* tetragonal UAsTe (P4/nmm), tellurium-site bismuth, 1 in 8: HSE06 hybrid DFT (remark: doubtful: it includes the strain energy of another functional's geometry) energy of substitution 1.39 eV
* cubic CdZn₃O₄ (P4̄3m), oxygen-site nitrogen, 1 in 16: DFT (PBEsol) total spin moment ms of the cell 1 Bohr magnetons, highest spin magnetic moment among all atomic sites 0.319 Bohr magnetons
* rhombohedral Na₄AgI₅ (R3̄m), (112̄0) slab, 4.5 Å film: DFT (PBEsol) ionisation energy 5.36 eV
* monoclinic Ti₃W₅ (C2/m), neutral titanium-on-tungsten antisite defect (next to 2 Ti and 6 W), 24-atom cell: HSE06 hybrid DFT electronic density of states near the Fermi level (within about 0.4 eV) 0.741 states/eV per atom
* monoclinic Ga₃Al₃P₅As (P2), neutral phosphorus vacancy (site 2 of 3), 24-atom cell, from the pure elements: PET-OMAD-S (machine-learned potential) formation energy E_f 3.30 eV
* SrAg4Ge2 (Cmmm), (100) surface, 4.4 Å film: HSE06 hybrid DFT electronic density of states near the Fermi level (within about 0.2 eV) 0.303 states/eV per atom
* Ca2AgGaSe4 (I-42m): HSE06 hybrid DFT calculated band gap Eg 2.30 eV
* Hf₂PtS₃Se₃, selenium-site phosphorus (site 1 of 3) in a sheet, 1 in 9: DFT-LDA (remark: doubtful: it includes the strain energy of another functional's geometry) energy of substitution 1.59 eV
* tetragonal HfTi₄C₅ (I4/mmm), neutral carbon vacancy (next to 4 Hf and 2 Ti), 50-atom cell: r2SCAN meta-GGA electronic density of states near the Fermi level (within about 0.4 eV) 0.147 states/eV per atom
* 6R-calcium disilicide, neutral hydrogen interstitial, 24-atom cell, Si-rich: DFT (PBEsol) formation energy E_f 0.21 eV
* orthorhombic EuIrSn₂ (Cmcm), (001) slab, 15.0 Å film: HSE06 hybrid DFT calculated band gap Eg 0.00 eV
* tetragonal MnFe₇ (I4/mmm), (100) slab, 5.9 Å film: PBEsol+DMFT calculated band gap Eg 0.00 eV
* triclinic Hf₅Ti₂C₇ (P1̄), hafnium-site tantalum (site 3 of 3), 1 in 10: BLYP (remark: doubtful: it includes the strain energy of another functional's geometry) energy of substitution 0.39 eV
* HP2-silicon disulfide, silicon-site chromium (site 2 of 3), 1 in 12: MACE-MPA-0+D3(BJ) (machine-learned potential) energy of substitution 1.10 eV
* monoclinic In₃AlN₃As (Pm), neutral indium-on-arsenic antisite defect, 32-atom cell, from the pure elements: r2SCAN meta-GGA formation energy E_f -0.67 eV
* CaPd4Sn2 (I4/mcm), Li substituting for Pd, 1 in 16: r2SCAN meta-GGA energy of substitution 0.04 eV
* Ni2Ga2Al (P-3m1), (11-20) surface, 8.0 Å film: r2SCAN meta-GGA electronic density of states near the Fermi level (within about 0.2 eV) 0.397 states/eV per atom
* La2Ir2Cu (Immm), (100) surface, 4.3 Å film: BEEF-vdW (remark: doubtful: it includes the strain energy of another functional's geometry) γ_surf 1.00 J/m2
* tetragonal Nb₃Si₂ (P4/mbm), niobium-site chromium (6-fold site), 1 in 18: SevenNet-0 (machine-learned potential) energy of substitution 1.08 eV
* orthorhombic LuHf₂In₅ (Cmmm): PET-OMAD-S (machine-learned potential) G_Hill 34.98 GPa, Young's modulus E in the Hill approximation 92.04 GPa, max. Γ phonon freq. (computed cell) 165.4 cm-1, enthalpy of mixing ΔH_mix from the Cmmm end members Lu₃In₅ and Hf₃In₅ 60.44 meV per atom, Poisson's ratio (Hill) 0.316, longitudinal sound speed in the polycrystalline material 3.530 km/s
* monoclinic Al₂Te₅ (C2/m), ultrathin sheet, 3 layers: HISS+SOC calculated band gap Eg 1.68 eV
* CoNi5 (P4/mmm): DFT (PBEsol) transverse wave speed cT in a polycrystalline solid 3.521 km/s, Debye temperature derived from elastic moduli 535.8 K
* monoclinic In₂S₂Se (C2/c), (001) slab, 11.9 Å film: r2SCAN meta-GGA conduction band minimum below the vacuum level 5.22 eV
* tetragonal CaScSn₆ (P4/mmm), scandium-site niobium, 1 in 4: HSE06 hybrid DFT energy of substitution 2.58 eV
* tetragonal Ca₂Pd₄CuAs₃ (P4̄m2), neutral palladium vacancy (site 1 of 3), 30-atom cell: BEEF-vdW electronic density of states near the Fermi level (within about 0.4 eV) 0.502 states/eV per atom
* tetragonal Au₄Ag₃Al (P4/mmm), (110) slab, 8.4 Å film: EAM (force field) γ_surf 1.03 J/m2
* BSe (P-3m1), sheet, 2 layers: r2SCAN+D4 (remark: doubtful: the cell may not be fully relaxed) calculated band gap Eg 2.67 eV
* orthorhombic CaPtH₄ (Immm), (100) slab, 7.7 Å film: r2SCAN meta-GGA γ_surf 0.57 J/m2
* FeBiSbF8 (Cm): r2SCAN+rVV10 volume per atom 14.2 Å³ per atom
* Mg4Cu2Zn (R-3m), (0001) surface, 7.0 Å film: HSEsol (remark: doubtful: it includes the strain energy of another functional's geometry) γ_surf 0.89 J/m2
* hexagonal BaPtCu (P6̄m2): r2SCAN meta-GGA lattice parameter a 4.357 Å, lattice constant c 4.500 Å
* monoclinic ZrTaC₂ (C2/m), (010) slab, 8.0 Å film: DFT (PBEsol) electronic density of states near the Fermi level (within about 0.2 eV) 0.359 states/eV per atom